crystal	system	functional	Bader charge of the reacting C atom at the transition state [e]	Bader charge of the reacting Si atom at the transition state [e]	Bader charge of the reacting H atom at the transition state [e]
diamond(001)-2x1, H-covered except at the site	reaction SiH3* → SiH2* + H* (decomposition of an adsorbed fragment; the group's H moves to a surface C atom that is bonded to its site) at the two atoms of one dimer (C-SiH3 and bare C), slab model with a 1.01 nm² lateral cell	r2SCAN+rVV10	-0.11	2.47	-0.40